Computed values

We ran DFT (PBEsol) on AlInN₂ (R3̄m, no. 166) and found that its volume is 10.4 Å3/atom.
We ran DFT (PBEsol) on rutile tin dioxide (at a pressure of 1.5 GPa) and found that its conduction-band effective mass is 0.18 m_e. As measured, SnO2 (P42/mnm) at ambient pressure has an electron mass of 0.3 m_e (density-of-states).
When InCu₂Ag (P6̄m2, no. 187) is calculated with DFT (PBE), the volume is 18.5 Å3/atom.
When indium(I) iodide (Cmcm, no. 63) (at a pressure of 4 GPa) is calculated with GLLB-SC, the conduction-band effective mass is 0.17 m_e.